Calculated properties

DFT-HSE06 gives La2AsSb in P4/mmm (remark: doubtful: it includes the strain energy of another functional's geometry) an energy difference ΔE with respect to the R-3m ordered configuration of 32.80 meV/atom.
WC predicts that LaLuP2 in P4/mmm (P2/m ordering, 67% unlike pairs) (remark: doubtful: it includes the strain energy of another functional's geometry) has an energy difference ΔE with respect to the R-3m ordered configuration of 76.97 meV/atom.